oxygen-vacancy–fluorine complex near the interface of Al₂O₃-capped cation-terminated In₀.₅Ga₀.₅As(001), distance into In₀.₅Ga₀.₅As from interface 1: 0.1 Å (upper cation-terminated (001) face of In₀.₅Ga₀.₅As, Al₂O₃ overlayer)
functional: r²SCAN
remark: one site in one model; one charge is only metastable; includes a wider rearrangement of the stack; the same calculation in HSE06 missed its lab check
energy of the +1/0 transition level relative to the valence-band edge of In₀.₅Ga₀.₅As: 1.05 eV
energy of the +1/-1 transition level relative to the valence-band edge of In₀.₅Ga₀.₅As: 0.82 eV
energy of the 0/-1 transition level relative to the valence-band edge of In₀.₅Ga₀.₅As: 0.60 eV

amorphous In-Ga-Zn oxide (In:Ga:Zn = 2:1:2), nearest metal to an H on metal at an O vacancy holding two H (charge 0)
functional: LAK on r2SCAN geometries
remark: such values missed their lab check; a learned potential made the glass; most sites include a lasting rearrangement of the glass
mean absolute ⁶⁷Zn quadrupolar coupling constant C_Q over 4 sites where that atom is Zn: 23.6 MHz
minimum magnitude of the ⁶⁷Zn quadrupolar coupling constant C_Q over 4 sites where that atom is Zn: 12.2 MHz
max abs(C_Q) of ⁶⁷Zn over 4 sites where the atom is Zn: 31.1 MHz
spread (1 s.d.) in the absolute value of the nuclear quadrupole coupling constant C_Q of ⁶⁷Zn among 4 sites where the atom is zinc: 8.2 MHz

C (space group Fd-3m), Ge on C's site next to Mg on C's site, charge -1, spin 1/2, about Cs symmetry, nucleus: Ge with 4 C at 1.86 to 2.01 Å and 1 Mg at 2.25 Å, part of the defect, 2.01 Å from the atom with the most spin
functional: HSE
germanium-73 quadrupole coupling constant (QCC): -40.3 MHz
η_EFG: 0.37
spin density integrated over the atom's Voronoi cell: 0.014 electrons
s-orbital spin population in the atom's PAW sphere: 0.003 electrons
spin-up minus spin-down p occupation in the atom's PAW sphere: 0.004 electrons
d contribution to the site's PAW-sphere spin magnetisation: 0.006 electrons

Ru₂Al₃ (space group I4/mmm, #139), vacancy-mediated migration of silver, replacing ruthenium, with a ruthenium-site vacancy as its partner
functional: PBEsol on r2SCAN geometries
remark: not checked against measurements
vacancy–solute binding energy, positive for attraction: 0.25 eV

isolated V adatom on Ni(100)
functional: r2SCAN+rVV10
remark: this method missed its lab check on barriers; functionals disagree on its spin
Ed (hopping, easiest direction): 0.550 eV
Ea for exchange with a surface atom: 1.145 eV

the reaction TiCpCl3* + Si* → TiCpCl2* + SiCl* on Si-terminated C54-TiSi2(111) precovered with 8.8 Si per nm², 1.82 nm² cell
functional: rev-vdW-DF2
remark: this method missed its lab check on clean surfaces' barriers; the saddle has no imaginary mode on a rigid slab; the surface itself rearranges; the search may have missed a lower arrangement of the layer; the clean surface's cell may differ in width; the clean surface's value is doubtful
ΔΔE_TS (covered − clean, each vs. gas phase): 0.29 eV

pristine monoclinic ZrO₂(1̄11), surface O atom (bonded to 2 Zr, and to Al of the adsorbate; level with the adsorbate-free surface's top heavy atom) beside intact adsorbed AlEt3, at a coverage of 0.75/nm²
functional: r2SCAN ΔSCF on r2SCAN+rVV10 geometries
remark: its lab check passed, but had no case like this
O 1s BE (vs. E_vac of the adsorbate-free surface, one-point calibration to experiment): 534.91 eV
oxygen 1s core-electron binding energy shift (ΔCEBE) from the same level in the substrate: -0.24 eV
initial-state contribution to the O 1s core-level shift relative to the substrate peak: -0.66 eV
O 1s final-state shift vs. the substrate line: 0.42 eV

amorphous gallium zinc oxide with an atomic Ga:Zn ratio of 2:1, O atom (bonded to 3 Ga; 3.87 Å from the defect) at interstitial H (charge -1; as a hydroxyl; nearest metals Zn at 2.3 Å, Ga at 2.4 Å, Ga at 2.5 Å, Zn at 2.6 Å and Ga at 3.3 Å)
functional: HSE06 on r2SCAN geometries
remark: such values missed their lab check; a learned potential made the glass; it may ionize in a larger cell; metals trap two of the electrons
C_Q(¹⁷O): 5.07 MHz

short-circuited capacitor of tetragonal P4mm PbTiO₃(001) with Ni-terminated NiAl(001) electrodes, 16 cation-plane slab terminated by TiO₂ at the bottom and PbO at the top, NiAl electrodes (CsCl structure type) strained in-plane to the film, abrupt interfaces, single domain, P up (away from the bottom interface)
functional: r2SCAN+rVV10
remark: the same calculation in HSE06 missed its lab check
electron SBH at the interface on the tail side of the polarization vector: 1.03 eV
φBn at the interface where P points from the film into the electrode: 0.46 eV
hole Schottky barrier height with polarization pointing away from the interface: 1.00 eV
Φp (P pointing toward the interface): 1.56 eV

Al(N(CH3)2) adsorbed on Al/Rh-terminated RhAl(110) precovered with 4.0 Cl per nm², 1.01 nm² cell
functional: rev-vdW-DF2
remark: this method missed its lab check on clean surfaces
formation energy referenced to solid Al and gas-phase CH₄, NH₃ and H₂: -0.02 eV
change in adsorbate binding energy from the clean surface (positive = weakened, negative = strengthened): 0.03 eV

bixbyite In2O3 (space group Ia-3), Mo on In's site next to a vacancy of In, in its lowest form at each charge
functional: HSE
remark: not checked against measurements
algebraically smallest eigenvalue of Pij, the elastic dipole tensor, in the 0 charge state (positive if the crystal expands): -2.6 eV
middle principal value of the elastic dipole tensor Pij at q = 0 (positive = expands the crystal): 1.0 eV
P1 in the 0 charge state (elastic dipole principal values ordered P1 ≥ P2 ≥ P3, positive for dilatation of the crystal): 2.1 eV

gas-phase dissociative ionization e⁻ + GaMe(SMe) → GaMe + SMe⁺ (rearranged) + 2 e⁻
functional: ωB97M-V//ωB97X-D3(BJ)
remark: not checked against measurements
thermochemical threshold Eth(0 K): 9.60 eV